Computed values

At the r²SCAN level, La3 Mg2 O9 Ta1 (P21/c, no. 14) shows a net magnetic moment of 0.00 μB/atom.
At the HSE level, Al1 Be2 N4 P1 (I-42m, no. 121) shows a net magnetic moment of 0.00 μB/atom.
According to r²SCAN+D4, silicon monoselenide (Cmc21, no. 36) has a net magnetic moment of 0.00 μB/atom.
At the r²SCAN level, scandium trialuminide (I4/mmm, no. 139) shows a net magnetic moment of 0.00 μB/atom.
According to r²SCAN, F2 O23 Si10 Zn4 (P21212, no. 18) has a net magnetic moment of 0.00 μB/atom.
According to GGA-PBEsol, P2 S1 V3 (P63/mmc, no. 194) has a net magnetic moment of 0.00 μB/atom.
At the r²SCAN level, Mg11 N1 (P-3m1, no. 164) shows a net magnetic moment of 0.00 μB/atom.
At the r²SCAN level, Sc3CdO (Pm-3m) shows a net magnetic moment of 0.00 μB/atom.
According to r²SCAN, C3 Si1 (F-43m, no. 216) has a net magnetic moment of 0.00 μB/atom.
According to r²SCAN, Cs2Al2CH2Te3 (P2/c, no. 13) has a net magnetic moment of 0.00 μB/atom.
According to r²SCAN, Ba1 Bi1 Cs3 Te3 Zr1 (P21/c, no. 14) has a net magnetic moment of 0.00 μB/atom.
According to r²SCANh, cesium aluminate (Fd-3m, no. 227) has a net magnetic moment of 0.00 μB/atom.